Compound	Symmetry	Functional	Absorptive part ε_2 of the interband dielectric function averaged from 800 to 2500 nm
tantalum gallium carbide (Ta2GaC)	R-3m	r²SCAN	36
Gd-Cd compound GdCd3	P63/mmc	r²SCAN	47
MoNi2Rh	I-4m2	r²SCAN	46
Ag-Zn-Al compound Ag4Zn3Al	I4/mmm	r²SCAN	13
ytterbium gold indium germanide (Yb3AuIn3Ge2)	P-62m	r²SCAN	30
Ca-Ag-Al-Sn compound Ca2Ag3Al4Sn	P-4m2	r²SCAN	29
Mg-Pd-Sn compound Mg4Pd15Sn	P4/mmm	r²SCAN	44
Hf-Ru-Sn compound Hf4Ru5Sn	P4/mmm	r²SCAN	27